Calculated properties

* SrRhH3 [#221]: DFT (PBEsol) cell volume per atom 10.4 Å³ per atom
* Na2TiWO6 [#146]: HSE06 hybrid DFT calculated band gap with SOC 5.29 eV, energy relative to competing phases 10 meV atom⁻¹